Simulation summary

Sc2O2S in P-3m1 by HSE06 -> calculated band gap 3.19 eV
Pu2RbSbS8 in Cm, No. 8 by HSE06 -> calculated band gap 1.42 eV
Au4KRbP2 in I-4m2, No. 119 by HSE06 -> calculated band gap 0.96 eV
Zr4AlN3 in P63/mmc, No. 194 by HSE06 -> calculated band gap 0.00 eV
Zn2As2O7 in C2/m by HSE06 -> calculated band gap 4.17 eV
HfTeO5 in C2/c, No. 15 by HSE06 -> calculated band gap 3.90 eV
VFrTeO6 in Imma, No. 74 by HSE06 -> calculated band gap 2.85 eV
Rb2PbC2O6 in R-3m, No. 166 by HSE06 -> calculated band gap 4.93 eV
PdRhLaAs2 in P4/nmm, No. 129 by HSE06 -> calculated band gap 0.00 eV
Ag4BaLi8 in I4/mmm, No. 139 by r²SCAN -> calculated band gap 0.00 eV
KSnSe3 in P-1 by HSE06 -> calculated band gap 1.55 eV
AlNiTlF6 in P312, No. 149 by HSE06 -> calculated band gap 5.81 eV